DFT results

CCSD(T)//PBE0-D3(BJ) gives the gas-phase reaction Ta(NtBu)(NMe2)3 → Ta(NtBu)H(NMe2)2 + MeN=CH2 (remark: not checked against measurements; the saddle lies below the separated products) an activation enthalpy at 298 K (one step) of 180.9 kJ/mol.

ωB97M(2)//PBE0-D3(BJ) predicts that the gas-phase reaction BH2(NEtMe) → BH2(NHMe) + C2H4 (remark: not checked against measurements) has an activation enthalpy at 298 K (one step) of 370.5 kJ/mol.

optB88-vdW//PBE0-D3(BJ) predicts that the gas-phase reaction Al(N(CH3)2)2Cp → AlH(N(CH3)2)Cp + CH3NCH2 (remark: the same calculation in ωB97M-V missed its lab check on main-group barriers) has an activation enthalpy at 298 K (one step) of 144.3 kJ/mol.

r2SCAN-D4//PBE0-D3(BJ) predicts that the gas-phase reaction SiF3(NHMe) → SiHF3 + HN=CH2 (remark: not checked against measurements) has an activation enthalpy at 298 K (one step) of 325.5 kJ/mol.

CCSD(T)//PBE0-D3(BJ) gives the gas-phase reaction SiH2(NMe2)2 + HF → SiHF(NMe2)2 + H2 (remark: not checked against measurements; the barrier from the reactants' complex may be much higher) an activation enthalpy at 298 K (one step, from separated reactants) of 106.4 kJ/mol.

r2SCAN-D4//ωB97X-D3(BJ) predicts that the gas-phase protolysis Rh(acac)3 + HCl → Rh(acac)2Cl + Hacac (Hacac: acetylacetone (enol), acac: acetylacetonate) (remark: the same calculation in ωB97M-V missed its lab check on activation energies; the saddle lies below the separated products) has an activation enthalpy at 298 K (from separated reactants, singlet path) of 87.0 kJ/mol.

r2SCAN-D4//ωB97X-D3(BJ) gives the gas-phase reaction MoO2Br2 + B(OH)(OSiH3)2 → MoO(OB(OSiH3)2)(OH)Br2 (second reactant: a molecular model of boron's hydroxyl; surface modeled: silica) (remark: not checked against measurements; part of the path wasn't followed, so the barrier may be higher) an activation enthalpy at 298 K (from separated reactants, singlet path) of 69.8 kJ/mol.

CCSD(T)//PBE0-D3(BJ) gives the gas-phase reaction ZrI4 + NH3 → ZrI3(NH2) + HI (remark: not checked against measurements; the barrier from the reactants' complex may be much higher) an activation enthalpy at 298 K (one step, from separated reactants) of 79.0 kJ/mol.

PW6B95-D3(BJ)//ωB97X-D3(BJ) gives the gas-phase oxidative addition PtCl2(CO)2 + CH3OH → PtH(CH3O)Cl2(CO)2 (remark: the same calculation in ωB97M-V missed its lab check on activation energies) an activation enthalpy at 298 K (from separated reactants, singlet path) of 266.3 kJ/mol.

PW6B95-D3(BJ)//ωB97X-D3(BJ) predicts that the addition reaction VOCl3 + N2H4 → V(NH2NH)(OH)Cl3 in the gas phase (remark: not checked against measurements) has an activation enthalpy at 298 K (from separated reactants, singlet path) of 80.6 kJ/mol.

ωB97M(2)//PBE0-D3(BJ) predicts that the gas-phase reaction Cr(hfac)3 + H2O → Cr(OH)(hfac)2 + Hhfac (hfac: hexafluoroacetylacetonato) (remark: not checked against measurements; the saddle lies below the separated products; the barrier from the reactants' complex may be much higher) has an activation enthalpy at 298 K (one step, from separated reactants) of 98.2 kJ/mol.

r2SCAN-D4//ωB97X-D3(BJ) predicts that the gas-phase protolysis MoH2Cp2 + N2H4 → MoH2(NH2NH)Cp + CpH (remark: the same calculation in ωB97M-V missed its lab check on activation energies; the saddle lies below the separated products) has an activation enthalpy at 298 K (from separated reactants, singlet path) of 128.9 kJ/mol.